Calculated properties

* defect of charge +2 consisting of holes self-trapped as a peroxide in non-crystalline Ga2O3, on atoms up to a few Å from an O site at the VB top, whose original bonds to Ga measured 1.81, 1.90 and 1.94 Å, Fermi level at the CB bottom, compared with the defect-free film: HISS (remark: a learned potential made the glass; not checked against measurements, and a related check on crystals missed; one site in one model; includes a lasting rearrangement of the glass) formation energy (charge +2) 6.36 eV
* O interstitial defect in amorphous In2O3, at a site where it rests at charge 0 as a peroxide ion, with O bonded to In at 2.23 Å, In at 2.31 Å, In at 2.49 Å, and O bonded to In at 2.16 Å, In at 2.43 Å, Fermi level at the conduction band minimum, against ½O2: r2SCAN meta-GGA (remark: a learned potential made the glass; not checked against measurements, and a related check on crystals missed; one site in one model) formation energy (charge 0) 0.91 eV, formation energy (charge -2) 0.42 eV
* near-interface oxygen vacancy in a-Al2O3/a-InGaZn4O7, site in the amorphous Al2O3 film, 3.9 Å off interface 2, CN = 4 (Al), electron chemical potential at the a-InGaZn4O7 VBM, with respect to O2 molecules: HSE06 hybrid DFT (remark: one site in one model; a nearby site is lower; a lower state of another sort isn't counted; a lower structure may be missing; not checked against measurements) formation energy (charge +2) -1.41 eV
* Si vacancy near the SiO2/4H-SiC interface, with SiO2 on both polar faces, 6.4 Å into the 4H-SiC from interface 2, the C face, (000-1), of 4H-SiC against SiO2, at a site bonded to 4 C, Fermi level at the VBM of 4H-SiC, against Si: HISS (remark: one site in one model; the defect moves or rebonds away from this site; not checked against measurements) formation energy (charge +2) 4.12 eV, formation energy (charge +1) 5.57 eV
* SiH2I_ads on copper (111): optB88-vdW//rev-vdW-DF2 (remark: the same calculation in rev-vdW-DF2 missed its lab check) formation energy (against SiH4(g), HI(g) and H2(g)) -1.72 eV
* CH3CH2CH adsorbed on Si-terminated PtSi(011) (axes b < a < c): RPBE//rev-vdW-DF2 (remark: the same calculation in rev-vdW-DF2 missed its lab check) formation energy (against CH4(g) and H2(g)) 2.98 eV
* surface-bound Mo(NH)(CO)2 on (001)-oriented, Mo/N-terminated beta-phase Mo2N: r2SCAN+rVV10//rev-vdW-DF2 (remark: the same calculation in rev-vdW-DF2 missed its lab check) formation energy (against Mo(s), CH4(g), H2O(g), NH3(g) and H2(g)) 2.36 eV
* Ni(PF3)3 on Al/Ni-terminated NiAl(110): r2SCAN+rVV10//rev-vdW-DF2 (remark: the same calculation in rev-vdW-DF2 missed its lab check) formation energy (against Ni(s), HF(g), PH3(g) and H2(g)) -7.45 eV
* HCOO adsorbed on Ru(0001) precovered with 0.6 cymene per nm², 1.59 nm² cell, cymene: p-cymene: rev-vdW-DF2 (remark: this method missed its lab check on clean surfaces) formation energy (against H2O(g), CH4(g) and H2(g)) 0.65 eV
* CH3C(CH2)N_ads on molybdenum (110): optB88-vdW//rev-vdW-DF2 (remark: the same calculation in rev-vdW-DF2 missed its lab check) formation energy (against CH4(g), NH3(g) and H2(g)) 0.73 eV
* Rh(C2H5)Cl2 on Al/Rh-terminated RhAl(110): optB88-vdW//rev-vdW-DF2 (remark: the same calculation in rev-vdW-DF2 missed its lab check) formation energy (against Rh(s), CH4(g), HCl(g) and H2(g)) -0.45 eV
* Co(CO)3 on Co/Si-terminated CoSi2(110): optB88-vdW//rev-vdW-DF2 (remark: the same calculation in rev-vdW-DF2 missed its lab check) formation energy (against Co(s), CH4(g), H2O(g) and H2(g)) 3.52 eV
* O-site N dopant in amorphous InGaZnO (In/Ga/Zn = 2/1/1), replacing O that was bonded to In at 2.10, 2.17, 2.19 and 2.38 Å, Fermi energy at the conduction band edge, with respect to ½N2 and ½O2: r2SCAN meta-GGA (remark: a learned potential made the glass; not checked against measurements, and a related check on crystals missed; one site in one model; includes a lasting rearrangement of the glass) formation energy (charge +1) 5.51 eV
* O2_i molecule in a-In-Ga-Zn-O at an In:Ga:Zn atomic ratio of 1:2:1, mean of sites neighboring voids, ε_F at the CBM, chemical potential set by O2 gas: DD-PBE0 (remark: a learned potential made the glass; not checked against measurements, and a related check on crystals missed; without dispersion) formation energy (charge 0) 0.89 eV, formation energy (charge -1) -0.38 eV, formation energy (charge -2) -1.34 eV
* H_O (one H on an O site) in amorphous InGaZnO4, mean across 3 sites, each next to 1 Ga and 2 Zn, Fermi level at the bottom of the conduction band, with respect to ½O2 and ½H2: HSE06 hybrid DFT (remark: a learned potential made the glass; not checked against measurements) formation energy (charge +1) 2.71 eV
* CH2CHCH2NC adsorption on Ni-terminated δ-Ni2Si(100), axes ordered b < a < c: RPBE//rev-vdW-DF2 (remark: the same calculation in rev-vdW-DF2 missed its lab check) formation energy (against CH4(g), NH3(g) and H2(g)) 5.71 eV